{"formula": "GaN", "case": "defect pair of an Al dopant on a Ga site and a Mn dopant on a Ga site (Al_Ga–Mn_Ga), charge 0, spin 2, about Cs symmetry, nucleus: Ga with 4 N at 1.92 to 1.95 Å, 3.22 Å from the atom with the most spin, mean of 2 alike", "xc": "PBEsol on HSE06 geometries", "remark": "the isotropic part lacks core polarization", "isotropic hyperfine parameter a(⁶⁹Ga) [MHz]": 18.8, "⁶⁹Ga anisotropic hyperfine parameter b (A∥ = a + 2b) [MHz]": 1.10}